compound  space group  system  method  remark  result
monoclinic BaV2TeO8  P21/c  -  r2SCAN  -  net magnetic moment μ 0.00 μB/atom
hexagonal Zn2Ti3O8  P63mc  -  DD-r2SCANH with spin-orbit coupling  -  DD-r²SCANH direct–fundamental gap difference E_g,dir − E_g 0.07 eV
triclinic Bi2O(SeO3)(SeO4)  P-1  -  HSE06+D3  -  computed smallest direct gap 4.53 eV; computed SOC-corrected band gap 4.07 eV; density 6.63 g/cc; formation energy ΔE_cp relative to the most competing phases 25 meV per atom
orthorhombic Cu4Te5Se  Pmmn  -  r2SCAN+rVV10  -  atomic volume 23.6 Å³/atom
monoclinic Ba2PbTiO6  Pc  -  r2SCAN  -  atomic volume 14.4 Å³/atom
trigonal CaPb2CdTe2O12  P-3  -  r2SCAN+rVV10  -  density 6.93 g/cc; formation energy ΔE_cp relative to the most competing phases 8 meV per atom; cohesive energy E_c 4.15 eV/atom
orthorhombic SnGe2O4  Pbam  -  r2SCAN  -  net magnetic moment μ 0.00 μB/atom
monoclinic Ni2GaSi  P21/m  -  PBEsol  -  net magnetic moment μ 0.00 μB/atom
trigonal TaPt2  P-3m1  -  r2SCAN  -  formation energy -0.18 eV/atom
orthorhombic LaNb3O9(1 0 0)  Pmma  -  PBEsol  may be polar  surface energy per unit area 2.34 J/m^2
tetragonal AgMn14S14I  I-4  -  HSE06  -  net magnetic moment μ 0.00 μB/atom
rhombohedral Ba8Ru7O24  R-3m  -  r2SCAN  -  bulk elastic modulus 116 GPa
orthorhombic NaCdInBr4  Pnma  -  r2SCAN  -  net magnetic moment μ 0.00 μB/atom
monoclinic Zr2WC3  C2/m  copper dissolved at low concentration  r2SCAN  -  copper heat of solution 2.23 eV; enthalpy of solution of Cu at saturation 2.23 eV; volume change per Cu solute atom 9.2 Å^3; heat of solution at saturation minus that from the element 0.00 eV
monoclinic Hf4AsN4Te  P2/m  -  r2SCAN  -  net magnetic moment μ 0.00 μB/atom
monoclinic Li3Zn4GaAl2Si10S10  C2/m  -  r2SCAN+rVV10  -  density 2.82 g/cc; formation energy ΔE_cp relative to the most competing phases 28 meV per atom; cohesive energy E_c 4.15 eV/atom